DFT results

| compound | space group | case | method | remark | result |
|---|---|---|---|---|---|
| CuIn5 | I4/mcm | (100) surface, 10.4 Å film | HSE | - | vacuum work function 4.03 eV |
| BiSnSbTe4 | - | sheet | r²SCAN | - | CBM depth below vacuum 4.25 eV |
| monoclinic BiRuAs(0 1 0) slab | P21/c | 9.7 Å thick film | r²SCAN | - | D(E) averaged from about 0.2 eV below to about 0.2 eV above EF 0.420 states/eV per atom |
| tetragonal Al3AgCo2(1 1 0) slab | P4/mmm | 6.0 Å thick film | DFT-LDA | - | vacuum work function 4.89 eV |
| monoclinic Ag2Mn2AsS6 | C2/m | - | r²SCAN | not the ground state | calculated band-gap energy 0.00 eV |
| trigonal CrLiCs2Br6(11-20) slab | P-3m1 | 11.2 Å thick film | HSE | - | magnetic moment per atom 0.30 μB per atom |
| tetragonal InPd6Mn | P4/mmm | neutral Pd antisite on the In site (Pd_In), 32-atom supercell | GGA-PBEsol | - | D(E) averaged from about 0.4 eV below to about 0.4 eV above EF 0.963 states/eV per atom; electron spin polarization in an energy window around EF 3.42 %; net spin magnetisation per cell 17.96 μ_B; largest atomic spin magnetic moment 3.882 μ_B |
| monoclinic VSi2O6(0 0 1) slab | C2/c | 7.5 Å thick film | HSE | doubtful: the run may have ended in a false, metastable or unconverged electronic or spin state | D(E) averaged from about 0.2 eV below to about 0.2 eV above EF 0.132 states/eV per atom; electron spin polarization in an energy window around EF 100 % |
| monoclinic ordered GaSe0.5S0.5 | Pm | sheet, 1-layer-thick film | HSE06+D3(BJ) | doubtful | direction-averaged hole mass mh (harmonic mean) 3.000 m_0 |
| wadsleyite (Mg2SiO4) | Imma | Na substituting for Mg (site 1 of 3), 1 in 8 | DFT-LDA | - | net spin magnetisation per cell 1 μ_B; largest atomic spin magnetic moment 0.196 μ_B |
| monoclinic SnHgAg2SSe3 | Cm | In substituting for Hg (In_Hg), 1 in every 4 substituted | PET-OMat-S+D3(BJ) (machine-learned potential) | - | substitution energy E_sub -0.69 eV |
| orthorhombic Zn3Sc2Ge | Fmmm | - | vdW-DF-C09 | - | atomic volume 16.6 Å³ per atom |
| monoclinic VHfS2Se2 | Cm | sheet, 1-layer-thick film | r2SCAN+D3(BJ) | - | mean nearest-neighbour distance 2.469 Å; geometric thickness (center to center of the outermost atoms) 3.060 Å; cell parameter a 3.525 Å; lattice parameter b 6.105 Å |
| TiVAs | P4/nmm | (100) surface, 10.6 Å film | GGA-PBEsol | - | vacuum work function 4.04 eV |
| orthorhombic RuNb3Ta2 | Cmmm | - | r²SCAN | - | cell parameter a 4.575 Å; lattice parameter b 13.71 Å; lattice parameter c 6.570 Å; theoretical density 11.95 g/cm^3; mean nearest-neighbour distance 2.781 Å; minimum nearest-neighbour distance 2.754 Å |
| cubic SnAlV6 | Pm-3 | Ge substituting for Al (Ge_Al), 1 in every 4 substituted | PBEsol+DMFT | - | largest screened d-shell local moment in the paramagnetic phase 0.427 μ_B; max. d-shell μ_inst 1.943 μ_B |